First-principles data

[r²SCAN] B1 magnesium oxide, Cl at an interstitial site (remark: the guest may have taken a host atom's site): Bader charge on Cl for defect charge state q = +1 = -0.94 e